r2SCAN gives Al2GaIr2NiTi3 (Amm2, #38) a ħω_p (intraband, unscreened) of 1.39 eV, a lowest bare plasma energy over all polarisations of 0.84 eV, an energy of the lowest plasmon mode of 16.57 eV, a solar absorptivity of the opaque material of 43 %, a light transmittance τ_v of a 10 nm layer of 18 % and a spectral width of the indefinite-permittivity range of 0.00 eV.
r2SCAN predicts that Sn-119 Mossbauer data on Sn3V12As (Pmmm, #47) has an average Mössbauer isomer shift (IS) referenced to CaSnO3 or SnO2 of 1.43 mm/s.
r2SCAN gives Al4Cr (I4/m, #87) a reflectivity (450 nm) of 63 %, a reflectivity (550 nm) of 62 %, a reflectivity (633 nm) of 64 % and a reflectivity (650 nm) of 64 %.
r2SCAN gives ZnCuSc2 (Fm-3m, #225) a volume-specific absorption cross-section σ_abs/V of a small sphere in H₂O (400–700 nm) of 20 μm²/μm³ and a volume-specific absorption cross-section σ_abs/V of a small sphere in H₂O (700–1350 nm) of 11 μm²/μm³.
r2SCAN gives PtLi6KO6 (R-3m, #166) a mean atomic volume of 9.8 Å³/atom.
r2SCAN gives Sr3GdRhO6 (R-3c) an in-plane (ab) hole effective mass of 4.2 m₀ and a c-axis hole mass m_h,c of 2.4 m₀.
r2SCAN predicts that Rh3TiSc2 (P4/mmm, #123) has an enthalpy of formation of -0.97 eV/atom.
r2SCAN+rVV10 predicts that MgNa2Br4 (Cmmm, #65) has an electron effective mass along [001] of 0.32 m₀, an effective electron mass in the b direction of 0.35 m₀ and an effective electron mass in the a direction of 0.37 m₀.
r2SCAN+rVV10 gives InCa2SbAs (P21/m, #11) a 11 component of the elastic stiffness tensor in Voigt notation of 79.5 GPa, a 12 component of the elastic stiffness tensor in Voigt notation of 30.5 GPa, a 13 component of the elastic stiffness tensor in Voigt notation of 29.9 GPa, a 22 component of the elastic stiffness tensor in Voigt notation of 89.6 GPa, a 23 component of the elastic stiffness tensor in Voigt notation of 24.2 GPa and a 33 component of the elastic stiffness tensor in Voigt notation of 112 GPa.
r2SCAN predicts that Ni3Sb2S2 (I213) has an elastic shear modulus of 26.1 GPa, an E of 70.8 GPa, a Poisson ratio (ν) of 0.35, a density of 6.69 g/cc, a bulk modulus of 81.3 GPa and a Ranganathan–Ostoja-Starzewski anisotropy index of 0.05.
r2SCAN shifted to the HSE06 gap predicts that ZnThAsN (R-3m, #166) has a long-wavelength index of refraction of 3.17, an electronic contribution to the dielectric constant of 10.0, a RI at 589 nm of 3.59, a zero-frequency electronic birefringence Δn(0) of 0.117, a Δn at 589 nm of 0.126 and a direct optical absorption onset E_onset at 1 μm⁻¹ of 1.88 eV.
r2SCAN predicts that RhLaPO (P4/nmm, #129) has a wavelength of the dip in reflectivity of 480 nm and a reflectance at the dip of 32 %.